Calculated properties

formula	space group	case	functional	remark	binding energy to the dislocation in charge state +1 (positive = attractive) [eV]	binding energy to the dislocation in charge state 0 (positive = attractive) [eV]	binding energy to the dislocation in charge state -1 (positive = attractive) [eV]
Si	Fd-3m	Au_Si at the 90° Shockley partial, Burgers vector 1/6⟨112⟩, line along ⟨110⟩, glide plane (111), core structure: glide set, with the double-period reconstruction, one defect per 15.4 Å of line	HSE06 on r2SCAN geometries	the same calculation in r2SCAN missed its lab check	1.10	1.17	1.55